With LDA, we obtain for the (100) face of Zr-Pt-Ga compound Zr2Pt2Ga [C2/c, No. 15] (17.7 Å thick film) (remark: doubtful: it includes the strain energy of another functional's geometry) a γ_surf of 2.38 J m⁻². Calculations on the (100) face of rubidium cadmium chloride Rb3Cd2Cl7 [I4/mmm, No. 139] (7.8 Å thick film) with LDA yield a γ_surf of 0.26 J m⁻². Calculations on the (001) face of Au-Ag compound Au2Ag3 [C2/m, No. 12] (13.6 Å thick film) with r2SCAN+SOC (remark: doubtful: it includes the strain energy of another functional's geometry) yield a γ_surf of 1.11 J m⁻². With r²SCAN, we obtain for a Ca2PF(010) slab [Pmmn, No. 59] (8.5 Å thick film) a γ_surf of 0.82 J m⁻². Calculations on the (010) face of strontium yttrium silver selenide SrYAgSe3 [P21/m, No. 11] (8.2 Å thick film) with HSE06 (remark: doubtful: it includes the strain energy of another functional's geometry) yield a γ_surf of 0.65 J m⁻². Calculations on a Cs2GeF2Cl4(100) slab [I4/mmm, No. 139] (3.5 Å thick film) with r²SCAN yield a γ_surf of 0.16 J m⁻². With HSE06, we obtain for the (100) surface of Cs2OsO2Cl4 [I4/mmm] (3.6 Å film) a γ_surf of 0.13 J m⁻². Calculations on the (10-10) face of Rh-Zn-Al compound RhZn2Al6 [P-62m, No. 189] (18.4 Å thick film) with MACE-MPA-0 (machine-learned potential) yield a γ_surf of 0.91 J m⁻². With PBEsol, we obtain for the (100) face of Ca-Au-Bi compound CaAuBi2 [P4/nmm, No. 129] (11.7 Å thick film) a γ_surf of 0.58 J m⁻². Calculations on the (001) surface of Ir2Si [Pnma] (7.6 Å film) with SevenNet-l3i5 (machine-learned potential) yield a γ_surf of 2.09 J m⁻². With r²SCAN, we obtain for the (11-20) face of Ba-Au-Cu compound Ba2AuCu [R3m, No. 160] (4.5 Å thick film) a γ_surf of 0.54 J m⁻². Calculations on the (001) face of Sr-Pt-In compound SrPtIn [P213, No. 198] (7.0 Å thick film) with PBEsol yield a γ_surf of 0.81 J m⁻². With PBEsol+D3(BJ), we obtain for a NaPSe3(100) slab [P-1, No. 2] (17.6 Å thick film) (remark: doubtful: it includes the strain energy of another functional's geometry) a γ_surf of 0.33 J m⁻². With HSE06, we obtain for the (10-10) face of U-Hg compound UHg2 [P6/mmm, No. 191] (8.8 Å thick film) (remark: doubtful: it includes the strain energy of another functional's geometry) a γ_surf of 0.93 J m⁻². Calculations on the (100) face of barium magnesium silver silicide BaMg2AgSi [I4mm, No. 107] (6.8 Å thick film) with r2SCAN+SOC yield a γ_surf of 0.90 J m⁻². With r²SCAN, we obtain for the (100) face of barium calcium zinc phosphide BaCaZnP2 [Cmc21, No. 36] (6.3 Å thick film) a γ_surf of 0.94 J m⁻². Calculations on the (001) face of barium gold oxide Ba2AuO4 [I4/mmm, No. 139] (12.9 Å thick film) with PBEsol yield a γ_surf of 0.53 J m⁻². Calculations on a Cd3Zn2SeTe4(11-20) slab [R3m, No. 160] (4.4 Å thick film) with PET-MAD-S 1.6 (machine-learned potential) yield a γ_surf of 0.25 J m⁻². Calculations on the (110) face of V-Mo-Pd compound V2MoPd [P4/mmm, No. 123] (10.8 Å thick film) with LDA (remark: doubtful: it includes the strain energy of another functional's geometry) yield a γ_surf of 2.47 J m⁻². With PBEsol, we obtain for the (100) surface of Sn2HgBi2 [P-1] (13.2 Å film) a γ_surf of 0.48 J m⁻². Calculations on the (110) surface of NiCuAl2 [Fm-3m] (10.3 Å film) with LDA (remark: doubtful: it includes the strain energy of another functional's geometry) yield a γ_surf of 1.58 J m⁻². With r²SCAN, we obtain for the (11-20) surface of YTlSeTe [P-6m2] (6.3 Å film) a γ_surf of 0.56 J m⁻². With PBEsol, we obtain for a TaMo3C2N2(11-20) slab [P-6m2, No. 187] (7.2 Å thick film) a γ_surf of 3.26 J m⁻². With r2SCAN+D4, we obtain for the (010) surface of CsRbHOCl [Cm] (12.9 Å film) a γ_surf of 0.39 J m⁻². With PBEsol, we obtain for a HgZn2SSe2(100) slab [I-4m2, No. 119] (6.0 Å thick film) a γ_surf of 0.38 J m⁻². Calculations on the (11-20) face of Pt-Au-Bi compound PtAuBi2 [R-3m, No. 166] (8.0 Å thick film) with PET-OMAD-S (machine-learned potential) yield a γ_surf of 0.62 J m⁻². With r2SCAN+rVV10, we obtain for the (100) face of Fe-Co-Ni compound FeCo5Ni2 [I4/mmm, No. 139] (3.5 Å thick film) (remark: doubtful: it includes the strain energy of another functional's geometry) a γ_surf of 2.70 J m⁻². Calculations on the (0001) face of iron arsenide Fe3As [P63/mmc, No. 194] (6.3 Å thick film) with HSE03 (remark: doubtful: it includes the strain energy of another functional's geometry) yield a γ_surf of 1.08 J m⁻². With PBEsol, we obtain for the (100) face of Ca-Sc-Pd compound CaSc2Pd2 [P4/mbm, No. 127] (11.7 Å thick film) a γ_surf of 1.22 J m⁻². With HSE06, we obtain for the (001) surface of Fe2PdNi6 [C2/m] (14.3 Å film) (remark: doubtful: it includes the strain energy of another functional's geometry) a γ_surf of 2.26 J m⁻². With MACE-MPA-0 (machine-learned potential), we obtain for the (100) face of scandium silicide Sc3Si [Pnma, No. 62] (10.7 Å thick film) a γ_surf of 1.48 J m⁻². With PBEsol, we obtain for a CuSbSe(010) slab [Pnma, No. 62] (4.1 Å thick film) a γ_surf of 0.40 J m⁻².